Simulation summary

compound  case  theory  remark  log10(θ) at adsorption-desorption equilibrium for the intact molecule, 250 °C, reactions ignored
bare W(110)  HfCl4 adsorbed on a full inhibitor layer of tris(dimethylamino)(methyl)silane (bound by SiMe(NMe2)3 → SiC5H15N2* + C2H6N*; 1.3 per nm²), less one molecule per cell,, 1.48 nm² cell, gas at 10 Pa  transition-state theory on optB88-vdW//r²SCAN+rVV10  not checked against measurements; with estimated vibrations  0.0
amorphous HfO2 with 6.7 OH per nm²  (diethylamino)trimethylsilane adsorbed, 1.19 nm² cell, gas at 10 Pa  transition-state theory on r²SCAN+rVV10  not checked against measurements; one patch of a glass that a learned potential made  -5.3